DFT results

chalcopyrite BeSiAs2 (I-42d) by PBEsol -> incompressibility 82 GPa
YLaGeSe (R3m) by r²SCAN -> density of states N(E) averaged over approximately E_F ± 0.2 eV 0.180 states/eV per atom, mean Fermi speed 3.751 10⁵ m/s, unscreened plasma energy averaged over polarisation directions 1.517 eV, unscreened plasma energy in the basal plane 1.571 eV, unscreened plasma frequency along c 1.403 eV, ρ × λ (directional average) 96.14 10⁻¹⁶ Ω m²
Ga₆PNSb₄ (C222) by LDA -> formation energy from the elements -0.09 eV per atom
rubidium silver cadmium telluride RbAgCdTe₂ (I4̄m2), constrained to the RbNaCdTe₂ lattice by DD-r2SCANH -> calculated VBM–CBM gap 1.69 eV
Zn₂LiNaRb₂O₄ (Cm) by r²SCAN -> formation energy from the elements -1.55 eV per atom
indium aluminum nitride In₂AlN₃ (P3m1), biaxially strained by -3% in the (0001) plane by r²SCAN -> ε_zz (z normal to the (0001) plane) 1.655 %
SnSi2 (I41/amd), +0.8% biaxial strain in the (110) plane by PET-MAD-S 1.6 (machine-learned potential) -> strain-induced change in total energy 1.048 meV/atom, ⟨σ_∥⟩ (tension positive) 0.835 GPa
Ru3As7P5 (P1), +1% uniaxial strain along [010] by PBEsol -> lowest Γ-point phonon frequency excluding acoustic modes (imaginary reported as negative) 116.3 cm^-1